First-principles data

formula, case, functional, remark, result
single gas-phase pair of neutral Ge and Sb atoms, "lowest electronic state found, head-on collision, vs. center-of-mass energy", scalar-relativistic PBE0, not checked against measurements, distance of closest approach at 1 eV 1.871 Å; distance of closest approach at 3 eV 1.789 Å; distance of closest approach at 10 eV 1.620 Å; distance of closest approach at 30 eV 1.398 Å; distance of closest approach at 100 eV 1.126 Å; distance of closest approach at 300 eV 0.895 Å
single gas-phase pair of neutral P and Kr atoms, "lowest electronic state found, head-on collision, vs. center-of-mass energy", scalar-relativistic PBE0, not checked against measurements, distance of closest approach at 1 eV 2.539 Å; distance of closest approach at 3 eV 1.984 Å; distance of closest approach at 10 eV 1.616 Å; distance of closest approach at 30 eV 1.336 Å; distance of closest approach at 100 eV 1.032 Å; distance of closest approach at 300 eV 0.750 Å
single gas-phase pair of neutral Ar and Pb atoms, "lowest electronic state found, head-on collision, vs. center-of-mass energy", scalar-relativistic LDA, not checked against measurements, distance of closest approach at 300 eV 0.878 Å; distance of closest approach at 1000 eV 0.632 Å; distance of closest approach at 3000 eV 0.4419 Å
an isolated pair of neutral C and Te atoms, "lowest electronic state found, head-on collision, by centre-of-mass energy", scalar-relativistic ωB97M-V, not checked against measurements, distance of closest approach at 1 eV 1.468 Å; distance of closest approach at 3 eV 1.422 Å; distance of closest approach at 10 eV 1.310 Å; distance of closest approach at 30 eV 1.140 Å; distance of closest approach at 100 eV 0.885 Å; distance of closest approach at 300 eV 0.649 Å